## isolated Mo adatom on Cu(110)
transition-state theory on RPBE with r2SCAN+rVV10's prefactor results
remark: the same calculation in r2SCAN+rVV10 missed its lab check on barriers; the adatom is metastable, as it's lower once it enters or rearranges the surface; functionals disagree on its spin; only a scale, as the barrier is under 3 kT
per-path rate constant for hopping in the lowest-barrier direction at 400 °C: 1.1e+11 s⁻¹